First-principles data

Formula  Method  Remark  DH_298 (bond dissociation enthalpy) [kJ mol⁻¹]  Gibbs free energy of reaction at 298 K and 1 bar [kJ mol⁻¹]  Gibbs free energy of reaction at 500 K and 1 bar [kJ mol⁻¹]  Gibbs free energy of reaction at 700 K and 1 bar [kJ mol⁻¹]
gas-phase reaction GaCl(NH2)2 → Ga(NH2)2 + Cl  ωB97M-V//PBE0-D3(BJ)  not checked against measurements  444.4  406  380  354